Computed values

Li2AlBS4 in I-4; r²SCAN; density ρ 2.15 g/cm^3; energy relative to competing phases 28 meV atom⁻¹; cohesive energy 4.26 eV per atom
KMoF7 in R3; r2SCAN+rVV10; density ρ 3.72 g/cm^3; energy relative to competing phases -16 meV atom⁻¹; cohesive energy 4.33 eV per atom
Ir2SnSb in Pmc21; r²SCAN; density ρ 13.62 g/cm^3; energy relative to competing phases 21 meV atom⁻¹; cohesive energy 5.28 eV per atom; electronic density of states at the Fermi level N(EF) 0.23 per eV per atom
Hf3Mo in R-3m; r²SCAN; density ρ 13.17 g/cm^3; energy relative to competing phases 250 meV atom⁻¹; cohesive energy 5.99 eV per atom; electronic density of states at the Fermi level N(EF) 1.52 per eV per atom
In2Sb(PF6)2Cl3 in P1; r2SCAN+rVV10; density ρ 3.15 g/cm^3; energy relative to competing phases 80 meV atom⁻¹; cohesive energy 3.80 eV per atom
VReS4 in Pnma; r2SCAN+rVV10; density ρ 5.77 g/cm^3; energy relative to competing phases 6 meV atom⁻¹; cohesive energy 5.12 eV per atom
LiAsTe2 in C2/m; r2SCAN+rVV10; density ρ 5.00 g/cm^3; cohesive energy 2.79 eV per atom
cubic double perovskite Ba2ScTaO6; r²SCAN; density ρ 7.09 g/cm^3; energy relative to competing phases -103 meV atom⁻¹; cohesive energy 6.81 eV per atom
scandium monosulphide (ScS) in P63/mmc; r²SCAN; density ρ 3.61 g/cm^3; energy relative to competing phases 11 meV atom⁻¹; cohesive energy 5.60 eV per atom; electronic density of states at the Fermi level N(EF) 0.44 per eV per atom [expt.: ScS (Fm-3m): density 3.59 g/cm³ (pycnometry)]
KAlSn5 in P3121; r2SCAN+rVV10; density ρ 4.82 g/cm^3; energy relative to competing phases 62 meV atom⁻¹; cohesive energy 3.25 eV per atom
ilmenite-type magnesium metastannate in R-3; r²SCAN; density ρ 5.62 g/cm^3; energy relative to competing phases 9 meV atom⁻¹; cohesive energy 5.01 eV per atom
Na3Te2I in P63/mmc; r2SCAN+rVV10; density ρ 3.86 g/cm^3; energy relative to competing phases 41 meV atom⁻¹; cohesive energy 2.66 eV per atom